First-principles data

Task: estimate the SevenNet-l3i5+D3(BJ) (machine-learned potential) result for the neutral zirconium vacancy (site 3 of 4) in trigonal C2SnZr [P3m1] (48-atom supercell, referenced to the pure elements).
Answer: formation enthalpy 7.6 eV

Q: What does PBE give for the neutral germanium vacancy (next to 3 Ge and 1 Sn) in rhombohedral ordered Sn0.25Ge0.75 [R3m] (Ge-rich limit, 28-atom supercell) (remark: doubtful: it includes the strain energy of another functional's geometry)?
A: The formation enthalpy is 0.9 eV.